First-principles data

Calculations on the (11-20) surface of Fe2CoNi [R3m] (6.2 Å film) with PBEsol (remark: doubtful: the cells may differ in a second way, such as a distortion that only some of them made, so their differences needn't come from the stated change) yield a D(E) averaged from about 0.2 eV below to about 0.2 eV above E_F of 1.173 states/eV per atom and a spin polarisation in the vicinity of the Fermi level of -61.69 %.
Calculations on PdV₂Te₆ [No. 12] with LDA (remark: doubtful: it includes the strain energy of another functional's geometry) yield an E_f of -0.26 eV/atom.